r²SCAN-L run on Ag5In (space group R32, rhombohedral) finished: density of states within about 0.2 eV of the Fermi level = 0.291 states/eV per atom